Simulation summary

The (11-20) surface of rhombohedral La2NiCuO6 in R-3, #148 (8.2 Å thick layer) was studied in DFT-HSE06 (remark: doubtful), where its workfunction equals 5.8 eV.

Within DFT-r2SCAN, the (1 0 1) surface of tetragonal La4YGa5 in P4/mmm, #123 (7.2 Å thick layer) is found to have a workfunction of 3.3 eV.

The (11-20) surface of trigonal La6RhCo2 in P-31m, #162 (7.0 Å thick layer) was studied in DFT-HSE06, where its workfunction equals 2.6 eV.

The (1 0 0) surface of tetragonal LaRhNiAl2 in P4/nmm, #129 (4.3 Å thick layer) was studied in HSEsol, where its workfunction equals 2.6 eV.